First-principles data

compound  system  theory  remark  polarization estimated from nominal ionic charges [μC/cm²]
perovskite BaTiO3 with 1 Ba replaced by La and 1 O by N in a supercell of 8 formula units  stress-free monoclinic Cm phase, most stable ordering found, pseudocubic frame with a ≤ b ≤ c  LDA  not checked against measurements; the cell is polar, so this may be a frozen ferroelectric's response; includes local shifts around the defects  16.4
perovskite SrTiO3 with 4 Sr replaced by Ba and 4 Ti by Zr in a supercell of 8 formula units  one SQS supercell relaxed to zero stress, P1 symmetry, pseudocubic a ≤ b ≤ c  PBEsol  not checked against measurements; the cell is polar, so this may be a frozen ferroelectric's response; omits the quantum motion that keeps real SrTiO3 non-polar; includes local shifts around the defects  14.4
TiO2 (anatase, 16 f.u.) with P on 1 of the Ti sites and N on 1 of the O sites  most favorable arrangement found, P1 symmetry, no external stress, a ≤ b in the ideal anatase frame  r2SCAN+rVV10  not checked against measurements; the cell is polar, so this may be a frozen ferroelectric's response; includes local shifts around the defects  10.4
perovskite compound PbTiO3  (111) film, 0% equibiaxial in-plane strain, Cm phase, pseudocubic axes labelled so that a ≤ b ≤ c  r2SCAN+rVV10  not checked against measurements; the cell is polar, so this may be a frozen ferroelectric's response  49.5
cell of 16 CaO formula units in the NaCl structure with 4 Zn substituting for Ca  stress-free SQS, one configuration, sp. gr. Cm, pseudocubic c ≥ b ≥ a  LDA  not checked against measurements; functionals give different space groups; the cell is polar, so this may be a frozen ferroelectric's response; includes local shifts around the defects  7.1
perovskite SrTiO3 with 2 Sr replaced by Ba and 2 Ti by Hf in a supercell of 8 formula units  one SQS realization, cell and ions fully relaxed at 0 GPa, Cc, axes apc ≤ bpc ≤ cpc  PBEsol  not checked against measurements; the cell is polar, so this may be a frozen ferroelectric's response; omits the quantum motion that keeps real SrTiO3 non-polar; includes local shifts around the defects  19.1
anatase TiO2 supercell of 16 formula units with 1 Al and 1 V substituting for Ti  most stable configuration found, fully relaxed, Pm symmetry, ideal anatase axes, a ≤ b  LDA  not checked against measurements; the cell is polar, so this may be a frozen ferroelectric's response; includes local shifts around the defects  2.8
perovskite BaTiO3 with 1 substitutional Mg_Ti and 1 V_O in 8 formula units  stress-free monoclinic Cm phase, most stable ordering found, pseudocubic frame with a ≤ b ≤ c  LDA  not checked against measurements; the cell is polar, so this may be a frozen ferroelectric's response; includes local shifts around the defects  8.2
perovskite BaTiO3/CaTiO3 (111) superlattice  2/2 period, free-standing, rhombohedral R3, apc ≤ bpc ≤ cpc  r2SCAN+rVV10  not checked against measurements; the cell is polar, so this may be a frozen ferroelectric's response  25.1